Calculated properties

interstitial O in loosely packed, low-density amorphous InGaZnO<sub>4</sub> (4.75 g/cm³), at a site where it rests at charge 0 as a peroxide ion, with O bonded to Ga at 1.90 Å, In at 2.28 Å, and O bonded to Zn at 2.15 Å, In at 2.25 Å, In at 2.26 Å, Fermi level at the conduction band minimum, against ½O2
functional: DFT (r2SCAN)
remark: a learned potential made the glass; not checked against measurements, and a related check on crystals missed; a single hole may be bound too weakly; one site in one model
E<sub>f</sub> (q = -1): -0.09 eV

OH-terminated amorphous SiO<sub>2</sub> (4.1 OH nm⁻²), C atom (in C3H7ClSi; bonded to 2 H, C and Si) of the adsorbed product of the step O-H* + O-Si(nPr)Cl2* → (O)2Si(nPr)Cl* + HCl (earlier: Si(nPr)Cl3 binds at O-H and loses Cl as HCl), surface concentration Γ = 0.69 nm⁻²
functional: HSE06 ΔSCF on r2SCAN+rVV10 geometries
remark: its lab check passed, but had no case like this; one small patch, and a learned potential made the glass; the surface is metastable, as it has a lower form; the product may have lower forms
BE(C 1s) relative to E<sub>vac</sub> of the surface prior to adsorption (single-line experimental calibration): 290.27 eV